First-principles data

A neutral scandium-site vacancy (next to 4 Al, 3 Cu and 1 Ir) in Sc4IrCuAl2 (space group R-3m) (biaxially strained by +0.5% in the (0001) plane ({111} in cubic notation), cell of 32 atoms) was studied in DFT (PBE), where its mean outward shift of the defect site's first shell of neighbours equals -0.576 Å and its largest shift of a host atom equals 1.004 Å.
NiAs-type AuSn was studied in DFT (LDA), where its density of states within about 0.4 eV of the Fermi level equals 0.332 states/eV per atom.
Within MACE-MPA-0 (machine-learned potential), a neutral lattice vacancy (site 3 of 3) in open-framework elemental silicon (Si24) (space group Cmcm) (36-atom simulation cell, with respect to the elemental phases) is found to have a formation energy of 2.5 eV.
BaAg2As2 (space group I4/mmm) was studied in DFT (PBEsol), where its formation energy equals -0.5 eV per atom.
A neutral iron-on-tin antisite in Fe3Sn (space group Fm-3m) (Sn-rich limit, 32-atom supercell) was studied in DFT (PBEsol), where its formation energy equals -0.2 eV.
Within HSE06@PBE, the (11-20) surface plane of MgHgSe2 (space group P3m1) (thickness t = 6.4 Å) is found to have an ionization potential of 6.3 eV.
The (11-20) surface of BaCaGa4P4 (space group P-3m1) (3.9 Å film) was studied in PET-MAD-S 1.6 (machine-learned potential), where its surface energy equals 0.6 J/m².
The (010) surface of CrWB2 (space group Amm2) (9.1 Å film) was studied in SevenNet-l3i5 (machine-learned potential), where its surface energy equals 3.4 J/m².
Within rev-vdW-DF2, the (100) surface plane of W2MoSi6 (space group C2/m) (thickness t = 5.9 Å) (remark: doubtful: it includes the strain energy of another functional's geometry) is found to have a surface energy of 2.7 J/m².
The (11-20) surface plane of BaPbSSe (space group R3m) (thickness t = 9.0 Å) was studied in DFT (PBEsol), where its electron affinity equals 2.2 eV.
Within DFT (LDA), a two-dimensional structure of manganese thiophosphate (space group C2/m) (1-layer-thick film) (remark: not the ground state) is found to have a largest spin moment on one atom of 4.427 μB.
luzonite-type InGa3N4 was studied in PET-OMat-S+D3(BJ) (machine-learned potential), where its energy of mixing from InN and GaN in the F-43m structure equals 41.52 meV/atom.